Simulation summary

1. γ′-Ni3Al (space group Pm-3m): optB88-vdW formation energy from the elements -0.44 eV atom⁻¹; vs expt.: formation enthalpy -37.6 kcal/mol (Cu3Au type)